Computed values

| Crystal | Symmetry | System | Theory | Remark | Result |
|---|---|---|---|---|---|
| Ni3Si4 | P-1 | neutral Ni vacancy (10-fold site), 35-atom cell, Ni-rich | mBEEF | doubtful: it includes the strain energy of another functional's geometry | defect formation energy 1.93 eV |
| ordered LiIn₀.₅Ga₀.₅S₂ | I-4 | substitutional germanium on the gallium site (Ge_Ga), site fraction 1/4 | r2SCAN | - | lattice parameter a 5.643 Å; lattice parameter c 10.85 Å; average of the 4 shortest interatomic distances from the doping site 2.394 Å; atomic volume change ΔΩ/Ω_0 0.991 % |
| Ba1 Cu2 Ni1(11-20) surface | R-3m | t_film = 6.2 Å | r2SCAN+rVV10 | - | work function φ 3.14 eV |
| ZrNbO4 | C2/m | (001) surface, 6.4 Å film | HISS | doubtful: it includes the strain energy of another functional's geometry | specific surface energy 1.24 J m-2 |